DFT results

We ran r2SCAN+rVV10 on the band of the antisymmetric Si-O stretch of O bonded to two Si (one mode per cell) at the reacting site after the step O-H* + SiMe3(NMe2) → O-SiMe3* + HNMe2 on dried amorphous SiO2 with strained, exposed Si sites and 1.4 free OH/nm² (1.5 nm² supercell) (remark: not checked against measurements; one small patch, and a learned potential made the glass; the product may have lower forms) and found that its absolute IR intensity A per cell (E-field perpendicular to the surface) is 140 km/mol.
When the band of the Si-H stretch of SiH bonded to three Si (9 modes per cell) on Si(111), with one H on each top Si atom (1.2 nm² cell) is calculated with r2SCAN+rVV10 (remark: not checked against measurements; this method's intensities are noisy on Si and Ge, and weak ones by twofold or more), the absolute IR intensity A per cell (E-field perpendicular to the surface) is 140 km/mol.